First-principles data

DFT (PBEsol) predicts that ordered In₀.₈Ga₀.₂As in I-4, No. 82 has an elastic stiffness coefficient c44 of 38.26 GPa, a Poisson's ratio νH in the Hill approximation of 0.286, an empirically estimated Vickers hardness of 4.372 GPa, a polycrystalline longitudinal sound velocity of 4.167 km s⁻¹, a transverse sound velocity vt of the polycrystalline aggregate of 2.282 km s⁻¹ and a Debye characteristic temperature from elastic data of 252.6 K.
DFT (r2SCAN) predicts that Ti₅Te in C2/m, No. 12 has a lowest zone-center optical phonon frequency (negative if imaginary) of 116.4 cm^-1.